Within transition-state theory on rev-vdW-DF2//r²SCAN+rVV10, the reaction Cu(hfac)2 → C10HCuF12O4* + H* (by C-H scission; Cu(hfac)2 = bis(hexafluoroacetylacetonato)copper) on clean ruthenium (0001) surface (1.57 nm² surface unit cell, gas-phase pressure of 10 Pa) (remark: this method missed its lab check on sticking probabilities; crowded by its periodic images; the adsorbed molecule has a nearly broken bond) is found to have a Arrhenius activation energy of the reaction from the adsorbed state (250 °C) of 1.29 eV and a log10 of the rate constant of the reaction from the adsorbed state in s⁻¹ (250 °C) of 1.0. Within transition-state theory on rev-vdW-DF2//r²SCAN+rVV10, the reaction O-H* + InMe3 → O-InMe2* + CH4 (InMe3 = trimethylindium) at a full inhibitor layer of (dimethylamino)trimethylsilane (bound by SiMe3(NMe2) + H* → SiC3H9* + C2H7N; 2.7 per nm²) on amorphous Al2O3 surface bearing 7.2 OH groups per nm² (1.11 nm² surface unit cell, gas-phase pressure of 10 Pa) (remark: not checked against measurements; from a constrained structure, not a true saddle; one patch of a glass that a learned potential made; the slab has a lower form; with estimated vibrations) is found to have a Arrhenius activation energy of the reaction from the adsorbed state (250 °C) of 1.13 eV, a log10 of the rate constant of the reaction from the adsorbed state in s⁻¹ (250 °C) of 0.5, a log10 of the reverse rate constant in s⁻¹ (250 °C) of -9.6 and a log10 of the reaction probability per collision (250 °C) of -11.1.